Computed values

According to r²SCAN, a neutral Sn vacancy in SnAg2La5 [#140] (relative to the pure elements, supercell of 32 atoms) has an E_f of 3.13 eV.
At the vdW-DF2 level, SrMoF6 [C2] shows an atomic volume of 17.6 A^3/atom.
According to optPBE-vdW, a neutral In vacancy (site 1 of 4) in In7As2Sb5 [#12] (42-atom simulation cell) has an average DOS within approximately ±0.4 eV of the Fermi level of 0.437 states/eV per atom.
According to r²SCAN+rVV10, PtPdGe [#119] has an average DOS within approximately ±0.4 eV of the Fermi level of 0.290 states/eV per atom.
At the HSE06+D3 level, a two-dimensional structure of BiAs3S6 [#11] (1-layer slab) shows an ionisation energy of 5.71 eV.
According to HSE12s, Nb2TaN3 [#44] has an average DOS within approximately ±0.4 eV of the Fermi level of 0.038 states/eV per atom.
According to r²SCAN, the (010) Pd3Sb2 surface [#72] (5.4 Å slab) has a workfunction of 4.32 eV.
At the DD-r²SCANH level, a Te dopant on a S site (next to 3 Cd and 3 Pb) in CdPb2S3 [#164] (substitution level 1/27) shows a calculated largest spacing between adjacent energy levels near the Fermi level of 1.415 eV and a calculated energy gap between occupied and unoccupied states of 1.415 eV.